CdBeTiPb₂ (P4/nmm); LDA (VWN) (remark: doubtful); magnetic moment 0.00 μ_B/atom
FeMnPdNi (Pmmm), -2% uniaxial deformation along [010]; PBE; magnetic moment 1.84 μ_B/atom
RuRhCo₂ (P3m1), (0001)-plane biaxial strain: +1.5%, cell clamped out of plane; PBEsol; magnetic moment 0.77 μ_B/atom
beta-Co; PBE; magnetic moment 1.67 μ_B/atom [experiment: saturation moment per atom = 1.753 μB (fcc, 0 K)]
K₂VO₃ (Cmcm); r2SCAN; magnetic moment 0.17 μ_B/atom
Fe4Co3Pt (P4/mmm), +2% biaxial strain in the (100) plane, other dimensions held; PBE; magnetic moment 2.15 μ_B/atom
Pr2O2Se (P-3m1); PBEsol; magnetic moment 0.80 μ_B/atom
LaGdO₂Te (P3m1); PBE; magnetic moment 1.40 μ_B/atom
NbCr₂O₆ (Aea2); r2SCAN; magnetic moment 0.56 μ_B/atom
VHfSSe₃ (P3m1), ferromagnetic (101̄0) sheets with alternating magnetization; PBE+D3(BJ); magnetic moment 0.00 μ_B/atom
PtCo₂Si₃ (P4/mmm); r2SCAN; magnetic moment 0.27 μ_B/atom
Mn₂CoCuSb₂ (P4̄m2); PBEsol; magnetic moment 1.33 μ_B/atom
AgPrH2 (P-3m1), at 1.5 GPa; rev-vdW-DF2+U; magnetic moment 0.51 μ_B/atom
TaRuO4 (P21/c), +3.6% uniaxial strain along [001]; LDA; magnetic moment 0.00 μ_B/atom
Fe₂PtNi (Pmm2); r2SCAN; magnetic moment 1.73 μ_B/atom
HfNbV₂O₈ (C2/m); RPBE; magnetic moment 0.25 μ_B/atom
NbMnN (I-4m2); PBEsol; magnetic moment 0.90 μ_B/atom
TiVMn₂B₂ (Fmm2); PBEsol; magnetic moment 0.10 μ_B/atom
LaPrZn₆Si₄ (P6/mmm), ε_biax = +1.2% in the (0001) plane; PBEsol; magnetic moment 0.19 μ_B/atom
Ba₂LaRuO₆ (R3̄); mBJ; magnetic moment 0.30 μ_B/atom
MoSeO4 (P2/m), at 7.5 GPa; PBE; magnetic moment 0.00 μ_B/atom
Sc₂V₂GeSi (P4mm), -2% uniaxial deformation along [100]; LDA; magnetic moment 0.00 μ_B/atom
Fe6GeSi (P4/mmm), -2% biaxial strain in the (001) plane; PW91; magnetic moment 1.56 μ_B/atom
BaSrRuTiO₆ (P4₂/mmc); HSE06 (remark: doubtful); magnetic moment 0.20 μ_B/atom
MnFeCoNi (P4mm), same cell size and shape as MnFePdNi; r2SCAN; magnetic moment 1.49 μ_B/atom [experiment: unstrained MnFeCoNi (fcc, Fm-3m): saturation moment per atom = 0.19 μB (as-cast, not at 0 K)]
Fe₃PtNi₈ (C2/m); PBE; magnetic moment 1.18 μ_B/atom
NiAgCu₂ (R3̄m); rSCAN; magnetic moment 0.07 μ_B/atom
V2WCo9 (R3m); PBE; magnetic moment 0.00 μ_B/atom
TiTaO₄ (Cmmm); r2SCAN; magnetic moment 0.14 μ_B/atom
Mn₂OS (P6̄m2), pressurized to 10 GPa; PBEsol; magnetic moment 1.17 μ_B/atom
FeCoPtRh (Pmmm), on the lattice of FeCoPtNi; LDA; magnetic moment 1.01 μ_B/atom
CsTiBr₃ (P6₃/mmc), +3% uniaxial deformation along [11̄00]; PBE; magnetic moment 0.30 μ_B/atom